BeO with 25% cation-site Zn doping in the layered-hexagonal (h-BN-type) phase, layers held planar, relaxed lattice parameters and positions (zero stress), one Be36Zn12O48 SQS, no configurational averaging by r²SCAN+rVV10 (remark: not checked against measurements) => lattice constant a 2.843 Å, lattice constant c 5.019 Å